Relaxed structures from a DFT study of the aqueous cleavage of the Si-N bond of Si(NH2)(OH)2-NHSiH3 (a cluster model of silicon nitride) by HF2⁻ with NH4⁺; 3 further explicit waters, its parts already together

They can include metastable forms and fragments. Learned potentials proposed many of the starting structures.

The reactants' complex (2 F, 19 H, 3 N, 5 O and 2 Si atoms, singlet), relaxed in B3LYP-D4 in a continuum of water:
31
pbc="F F F"
N 0.139 0.011 1.271
Si 1.674 0.19 0.288
O 1.2 0.45 -1.227
O 2.486 -1.189 0.535
N 2.569 1.498 0.891
Si 2.634 3.136 0.311
F -1.222 -2.232 0.599
F -1.093 1.057 -1.964
N -1.754 -1.526 -1.927
O -1.976 1.712 0.374
O 1.071 -3.425 0.277
O -3.356 -0.644 1.181
H -0.375 -0.883 1.053
H 0.33 0.006 2.28
H 0.262 0.724 -1.525
H 2.007 -2.061 0.413
H 3.168 1.297 1.695
H 1.311 3.513 -0.241
H 2.98 4.02 1.45
H 3.652 3.329 -0.756
H -0.549 0.775 1.094
H -2.741 -1.694 -2.147
H -1.545 -1.86 -0.949
H -1.176 -2.038 -2.6
H -1.542 -0.493 -1.994
H -2.113 2.665 0.48
H -1.696 1.566 -0.572
H 0.15 -3.058 0.381
H 1.103 -3.79 -0.62
H -2.624 -1.278 1.013
H -2.975 0.223 0.932

The products' complex (2 F, 19 H, 3 N, 5 O and 2 Si atoms, singlet), relaxed in B3LYP-D4 in a continuum of water:
31
pbc="F F F"
N -0.66 -1.055 -2.199
Si -0.7 -1.849 -0.398
O -1.928 -0.776 -0.052
O -1.023 -3.288 -1.19
N 1.924 1.446 -0.771
Si 2.156 2.127 -2.349
F -0.764 -2.596 1.14
F -0.303 0.768 2.983
N -0.633 1.799 0.565
O 0.869 -1.333 -0.217
O 1.677 -0.765 2.328
O -2.558 -0.463 2.608
H -1.528 -1.228 -2.714
H -0.533 -0.04 -2.168
H -2.23 -0.766 0.89
H -1.127 -4.044 -0.594
H 1.712 0.441 -0.722
H 0.961 1.786 -3.161
H 3.36 1.638 -3.078
H 2.274 3.6 -2.21
H 0.102 -1.432 -2.77
H 2.633 1.667 -0.069
H -1.079 2.719 0.53
H -1.241 1.09 0.122
H 0.287 1.819 0.058
H -0.478 1.492 1.567
H 1.706 -1.506 2.951
H 1.183 -1.266 0.72
H 0.914 -0.193 2.633
H -1.709 0.021 2.821
H -3.263 0.186 2.748

An intermediate (2 F, 19 H, 3 N, 5 O and 2 Si atoms, singlet), relaxed in B3LYP-D4 in a continuum of water:
31
pbc="F F F"
N 1.198 1.28 -0.938
Si -0.202 1.177 0.462
O 1.011 0.527 1.442
O -1.1 0.109 -0.44
N -0.445 2.885 0.327
Si -1.543 3.842 1.258
F -0.269 -1.479 -2.3
F -1.348 1.109 1.742
N -0.314 -3.168 -0.232
O 2.111 -1.96 0.744
O -2.558 -1.767 0.902
O 2.266 -1.359 -1.955
H 0.086 3.407 -0.367
H 1.952 1.913 -0.653
H 1.304 -1.458 -2.217
H -0.726 -0.413 -1.206
H -2.101 -0.995 0.482
H -1.242 3.842 2.714
H -2.965 3.441 1.097
H -1.411 5.242 0.771
H -0.335 -2.633 -1.141
H -2.557 -1.572 1.851
H 0.552 -2.882 0.27
H 1.65 0.382 -1.167
H -0.318 -4.179 -0.394
H 1.759 -1.089 1.035
H 2.34 -1.81 -0.2
H 0.726 0.393 2.358
H 0.831 1.645 -1.822
H 2.795 -1.546 -2.743
H -1.146 -2.884 0.321

An intermediate (2 F, 19 H, 3 N, 5 O and 2 Si atoms, singlet), relaxed in B3LYP-D4 in a continuum of water:
31
pbc="F F F"
N 1.791 0.975 3.364
Si 0.76 0.201 1.929
O 2.111 0.122 1.011
O -0.248 1.491 1.965
N -0.359 -0.733 0.591
Si -1.831 -1.601 1.176
F -1.527 1.639 -0.25
F 0.456 -1.059 2.941
N -0.123 -1.475 -2.793
O 0.666 2.38 -1.606
O 1.93 -0.162 -1.642
O -2.618 0.412 -2.302
H 2.204 1.872 3.088
H 1.224 1.157 4.199
H -0.672 -0.002 -0.073
H -0.831 1.628 1.162
H 0.226 -1.384 0.053
H -2.469 -0.755 2.202
H -1.399 -2.903 1.717
H -2.728 -1.789 0.016
H 2.567 0.373 3.659
H 1.189 -0.702 -2.092
H -0.335 -2.388 -2.383
H -0.967 -0.898 -2.692
H 0.017 -1.631 -3.794
H 1.165 1.538 -1.655
H -0.157 2.143 -1.116
H 2.744 -0.343 -2.135
H -2.602 1.036 -3.041
H 2.051 -0.057 0.034
H -2.236 0.915 -1.536

An intermediate (2 F, 19 H, 3 N, 5 O and 2 Si atoms, singlet), relaxed in B3LYP-D4 in a continuum of water:
31
pbc="F F F"
N 1.214 0.092 2.943
Si 0.176 -0.63 1.439
O 1.427 -0.769 0.469
O -0.793 0.711 1.532
N -1.117 -1.484 0.125
Si -2.597 -2.273 0.756
F -1.808 1.08 -0.849
F -0.229 -1.868 2.459
N 0.248 2.717 -1.246
O -0.946 -0.043 -3.154
O 1.345 -1.249 -2.105
O 2.537 1.528 -0.136
H 0.647 0.296 3.772
H 1.952 -0.555 3.237
H -1.378 -0.713 -0.513
H -1.291 0.92 0.7
H -0.575 -2.145 -0.441
H -3.155 -1.416 1.821
H -2.224 -3.607 1.265
H -3.574 -2.405 -0.35
H 1.678 0.966 2.679
H 0.085 3.617 -0.783
H 0.367 2.883 -2.25
H 1.124 2.282 -0.859
H -0.583 2.079 -1.088
H -0.125 -0.466 -2.812
H -1.334 0.389 -2.36
H 1.376 -1.067 -1.111
H 2.167 0.62 0.106
H 2.153 -0.849 -2.459
H 3.234 1.358 -0.787

An intermediate (2 F, 19 H, 3 N, 5 O and 2 Si atoms, singlet), relaxed in B3LYP-D4 in a continuum of water:
31
pbc="F F F"
N -2.418 0.65 -1.282
Si -1.491 -0.687 -0.082
O -0.889 -1.928 1.013
O -1.055 0.694 0.969
N 0.047 -0.508 -0.982
Si 0.599 -1.47 -2.273
F -3.044 -0.766 0.697
F -2.035 -1.867 -1.23
N 1.479 0.339 2.046
O 2.574 2.078 0.047
O -0.022 2.942 -0.078
O 1.624 -2.473 1.566
H 0.646 0.275 -0.733
H -3.02 0.181 -1.963
H 2.077 -2.729 0.749
H -1.74 0.879 1.626
H -0.46 2.124 0.288
H 1.973 -1.018 -2.643
H 0.694 -2.924 -1.952
H -0.216 -1.39 -3.523
H -1.565 -2.255 1.621
H -0.371 3.032 -0.978
H 1.721 -0.666 1.921
H -3.005 1.307 -0.763
H 1.618 0.617 3.021
H 1.673 2.476 -0.062
H 0.474 0.472 1.762
H 3.148 2.814 0.305
H -1.739 1.2 -1.813
H 0.665 -2.332 1.306
H 2.059 0.934 1.419

An intermediate (2 F, 19 H, 3 N, 5 O and 2 Si atoms, singlet), relaxed in B3LYP-D4 in a continuum of water:
31
pbc="F F F"
N -2.023 1.266 -0.449
Si -0.269 0.932 0.319
O -0.492 -0.774 0.226
O 0.525 0.96 -1.229
N 1.454 0.701 1.264
Si 2.349 2.179 1.777
F -0.053 2.639 0.446
F -1.024 0.972 1.849
N 1.402 -2.281 -1.059
O -2.339 -1.945 -1.38
O -0.786 -0.405 -3.254
O -0.663 -2.123 2.568
H 1.269 0.105 2.08
H -2.744 0.682 -0.016
H -0.862 -1.465 3.249
H 0.799 1.846 -1.502
H -0.27 0.088 -2.573
H 1.515 2.929 2.732
H 3.585 1.715 2.451
H 2.703 2.95 0.572
H 0.229 -1.285 -0.257
H -1.384 -0.97 -2.722
H 2.054 0.129 0.658
H -2.051 1.074 -1.455
H 1.198 -2.302 -2.061
H -1.748 -1.514 -0.708
H 2.357 -1.927 -0.963
H -3.216 -1.564 -1.224
H -2.314 2.239 -0.322
H -0.62 -1.598 1.725
H 1.417 -3.253 -0.741
